Calculations on rhombohedral Co6NiPtSi8 (R3) with r2SCAN meta-GGA (remark: doubtful: it includes the strain energy of another functional's geometry) yield an excess enthalpy over a mechanical mixture of R3 Co3PtSi4 and R3 Co3NiSi4 of 1.836 meV per atom.